Calculated properties

Q: What does MS1 give for a free-standing 2D crystal of germanium phosphide (GeP) (R-3m) (3 layers)?
A: The EA is 4.6 eV.

Q: What does DFT-LDA give for the CuBO2(110) surface (I-42d) (12.2 Å film)?
A: The EA is 4.0 eV.

Task: estimate the HSE06 hybrid DFT result for a film, in (11-20) orientation, of mercury zinc sulfide HgZn2S3 (about 8 Å thick (on the ordered crystal's own axes), with Te for the outermost S).
Answer: EA 3.5 eV

Q: What does HSE06 hybrid DFT give for the Tl2CdGeS4(001) surface (I-42m) (6.5 Å film)?
A: The EA is 5.4 eV.

Q: What does r2SCAN meta-GGA give for a free-standing 2D crystal of Mg2Ga2S2Se3?
A: The EA is 3.8 eV.

Q: What does DFT-LDA give for the Ag4SbSe4(110) surface (C2/m) (7.4 Å film)?
A: The EA is 5.5 eV.

Q: What does rev-vdW-DF2 give for a free-standing 2D crystal of ordered W0.75Mo0.25S2 (Pm) (1 layer)?
A: The EA is 4.2 eV.

Task: estimate the HSE06 hybrid DFT result for a free-standing 2D crystal of ordered WS1.5Te0.5 (remark: doubtful).
Answer: EA 4.1 eV

Task: estimate the HISS result for a sheet of SiP (R-3m) (2 layers).
Answer: EA 4.0 eV

Q: What does rev-vdW-DF2 give for a neutral Se-on-Sn antisite in a sheet of PdSnSe4 (36-atom cell)?
A: The EA is 5.1 eV.

Q: What does HSE06 hybrid DFT give for the (100) surface of CaTaNO2 (I4/mcm) (5.4 Å film)?
A: The EA is 2.1 eV.

Task: estimate the DFT (PBEsol) result for the (001) surface of Cs2PaF7 (C2/c) (13.9 Å film).
Answer: EA 3.5 eV